Compound	Symmetry	Case	Theory	Remark	Result
quartz (silicon dioxide)	#154	Al substitutional on Si (Al_Si), charge +1, spin 1, about C2 symmetry, nucleus: Al with 4 O at 1.67 to 1.80 Å, part of the defect, 1.8 Å from the atom with the most spin	DFT-HSE06	HSE06, which gave the structure, may spread the hole too far; the isotropic part lacks core polarization	²⁷Al isotropic hyperfine coupling constant -26.2 MHz; b(²⁷Al) = (A_∥ − A_iso)/2 -0.75 MHz
amorphous InGaZnO4 (cooled at 3 K/ps)	-	Ga atom (bonded to 5 O; to 4 O without the defect; 3.99 Å from the defect) at interstitial H (charge -1; as H on metal; nearest metals In at 1.9 Å, Zn at 1.9 Å, Zn at 2.5 Å, In at 3.2 Å and In at 3.3 Å)	LAK on r²SCAN geometries	such values missed their lab check; a learned potential made the glass; usually not the lowest form at this charge; includes a lasting rearrangement of the glass	C_Q (e²qQ/h) of ⁷¹Ga 10.8 MHz
bare Ru(0001)	-	C atom (in C2H6N; bonded to 3 H and N; one of 2 alike) of the adsorbed product of the step Hf(NMe2)4 → Hf(NMe2)3* + NMe2*, coverage 0.99 per nm²	PBEsol ΔSCF on r²SCAN+rVV10 geometries	its lab check passed, but had no case like this; the product may have lower forms	C 1s BE (vs. E_F, one-point calibration to experiment) 285.20 eV